{"compound": "Cs2SnI6", "space_group": "Fm-3m", "system": "(111) surface, 20.9 Å film", "method": "PBE", "average nearest-neighbor distance ⟨d_NN⟩ [Å]": 3.189, "z_max − z_min of the slab's atomic positions [Å]": 17.30, "minimum interatomic distance [Å]": 2.898}
{"compound": "Ga2Li3", "space_group": "R-3m, #166", "system": "(0001) surface plane, film 9.2 angstroms in thickness", "method": "r2SCAN", "average nearest-neighbor distance ⟨d_NN⟩ [Å]": 2.571, "z_max − z_min of the slab's atomic positions [Å]": 7.760, "minimum interatomic distance [Å]": 2.471}
{"compound": "ordered Cd0.5Zn0.5S", "space_group": "R3m, #160", "system": "(11-20) surface plane, film 7.9 angstroms in thickness", "method": "PBEsol", "average nearest-neighbor distance ⟨d_NN⟩ [Å]": 2.330, "z_max − z_min of the slab's atomic positions [Å]": 6.597, "minimum interatomic distance [Å]": 2.254}
{"compound": "WSeTe", "space_group": "P-3m1, #164", "system": "atomically thin sheet, layer count 4", "method": "rev-vdW-DF2", "average nearest-neighbor distance ⟨d_NN⟩ [Å]": 2.618, "vertical height h between the lowest and highest atoms [Å]": 23.90, "mean interlayer d-spacing [Å]": 6.768}
{"compound": "Zr2CS MAX phase", "space_group": "P6_3/mmc, #194", "system": "(11-20) surface plane, film 6.8 angstroms in thickness", "method": "PBEsol", "average nearest-neighbor distance ⟨d_NN⟩ [Å]": 2.305, "z_max − z_min of the slab's atomic positions [Å]": 5.451, "minimum interatomic distance [Å]": 2.202}
{"compound": "ZrHf3CN", "space_group": "Amm2, #38", "system": "(010) surface plane, film 11.3 angstroms in thickness", "method": "PBEsol", "average nearest-neighbor distance ⟨d_NN⟩ [Å]": 2.215, "z_max − z_min of the slab's atomic positions [Å]": 10.36, "minimum interatomic distance [Å]": 2.173}
{"compound": "Ta2O5", "space_group": "Pmmn, #59", "system": "(010) surface plane, film 6.6 angstroms in thickness", "method": "PBE", "average nearest-neighbor distance ⟨d_NN⟩ [Å]": 1.937, "z_max − z_min of the slab's atomic positions [Å]": 4.571, "minimum interatomic distance [Å]": 1.891}
{"compound": "In2Cu3ScO6", "space_group": "C2/m, #12", "system": "(010) surface plane, film 9.8 angstroms in thickness", "method": "PBEsol", "average nearest-neighbor distance ⟨d_NN⟩ [Å]": 1.884, "z_max − z_min of the slab's atomic positions [Å]": 8.081, "minimum interatomic distance [Å]": 1.797}
{"compound": "Ge2SbInS5", "space_group": "P3m1, #156", "system": "atomically thin sheet, 1L", "method": "rVV10", "average nearest-neighbor distance ⟨d_NN⟩ [Å]": 2.692, "vertical height h between the lowest and highest atoms [Å]": 12.71, "lattice constant a [Å]": 3.904}
{"compound": "Mo5W", "space_group": "P2/m, #10", "system": "(100) surface plane, film 5.4 angstroms in thickness", "method": "PBEsol", "average nearest-neighbor distance ⟨d_NN⟩ [Å]": 2.516, "z_max − z_min of the slab's atomic positions [Å]": 3.974, "minimum interatomic distance [Å]": 2.487}
{"compound": "PtGe2", "space_group": "Pnnm, #58", "system": "(100) surface plane, film 11.7 angstroms in thickness", "method": "PBE", "average nearest-neighbor distance ⟨d_NN⟩ [Å]": 2.482, "z_max − z_min of the slab's atomic positions [Å]": 10.73, "minimum interatomic distance [Å]": 2.462}
{"compound": "MnP-type NiSi", "space_group": "Pnma, #62", "system": "(001) surface plane, film 5.6 angstroms in thickness", "method": "PBE", "average nearest-neighbor distance ⟨d_NN⟩ [Å]": 2.251, "z_max − z_min of the slab's atomic positions [Å]": 4.047, "minimum interatomic distance [Å]": 2.230}
{"compound": "MoW2Nb", "space_group": "Cmm2, #35", "system": "(010) surface plane, film 6.7 angstroms in thickness", "method": "PBEsol", "average nearest-neighbor distance ⟨d_NN⟩ [Å]": 2.698, "z_max − z_min of the slab's atomic positions [Å]": 4.566, "minimum interatomic distance [Å]": 2.665}
{"compound": "Ni2LaGe2", "space_group": "I4/mmm, #139", "system": "(100) surface plane, film 6.2 angstroms in thickness", "method": "PBEsol", "average nearest-neighbor distance ⟨d_NN⟩ [Å]": 2.457, "z_max − z_min of the slab's atomic positions [Å]": 4.301, "minimum interatomic distance [Å]": 2.253}
{"compound": "Na2SO4-V", "system": "(010) surface plane, film 4.9 angstroms in thickness", "method": "PBEsol", "average nearest-neighbor distance ⟨d_NN⟩ [Å]": 1.730, "z_max − z_min of the slab's atomic positions [Å]": 4.142, "minimum interatomic distance [Å]": 1.481}
{"compound": "Cu3Ni2", "space_group": "Immm, #71", "system": "(001) surface plane, film 6.3 angstroms in thickness", "method": "PBE", "average nearest-neighbor distance ⟨d_NN⟩ [Å]": 2.442, "z_max − z_min of the slab's atomic positions [Å]": 4.878, "minimum interatomic distance [Å]": 2.439}
{"compound": "ZrTe2", "space_group": "P-3m1, #164", "system": "atomically thin sheet, layer count 2", "method": "PBE+D3(BJ)", "average nearest-neighbor distance ⟨d_NN⟩ [Å]": 2.891, "vertical height h between the lowest and highest atoms [Å]": 10.27, "mean interlayer d-spacing [Å]": 6.604}
{"compound": "SnNbVS6", "space_group": "Cm", "system": "sheet, 2 layers", "method": "PBE+D3(BJ)", "average nearest-neighbor distance ⟨d_NN⟩ [Å]": 2.425, "vertical height h between the lowest and highest atoms [Å]": 8.639, "mean interlayer d-spacing [Å]": 5.605}
{"compound": "trirutile-type Ta2MgO6", "system": "(001) surface plane, film 13.8 angstroms in thickness", "method": "PBEsol", "average nearest-neighbor distance ⟨d_NN⟩ [Å]": 1.928, "z_max − z_min of the slab's atomic positions [Å]": 13.10, "minimum interatomic distance [Å]": 1.850}
{"compound": "Ni2Ge", "space_group": "Pnma, #62", "system": "(100) surface plane, film 5.2 angstroms in thickness", "method": "PBE", "average nearest-neighbor distance ⟨d_NN⟩ [Å]": 2.376, "z_max − z_min of the slab's atomic positions [Å]": 3.909, "minimum interatomic distance [Å]": 2.339}
{"compound": "rhombohedral GeSe", "system": "atomically thin sheet, layer count 3", "method": "rev-vdW-DF2", "average nearest-neighbor distance ⟨d_NN⟩ [Å]": 2.588, "vertical height h between the lowest and highest atoms [Å]": 9.177, "mean interlayer d-spacing [Å]": 3.887}
{"compound": "3R-WS2", "space_group": "R3m, #160", "system": "atomically thin sheet, layer count 5", "method": "PBE+D3(BJ)", "average nearest-neighbor distance ⟨d_NN⟩ [Å]": 2.408, "vertical height h between the lowest and highest atoms [Å]": 27.36, "mean interlayer d-spacing [Å]": 6.051}
{"compound": "zinc-blende GaN", "system": "(110) surface plane, film 9.6 angstroms in thickness", "method": "PBEsol", "average nearest-neighbor distance ⟨d_NN⟩ [Å]": 1.905, "z_max − z_min of the slab's atomic positions [Å]": 8.029, "minimum interatomic distance [Å]": 1.845}
{"compound": "In2SSe2", "space_group": "Cm, #8", "system": "atomically thin sheet, layer count 2", "method": "PBE+D3(BJ)", "average nearest-neighbor distance ⟨d_NN⟩ [Å]": 2.589, "vertical height h between the lowest and highest atoms [Å]": 15.83, "mean interlayer d-spacing [Å]": 9.355}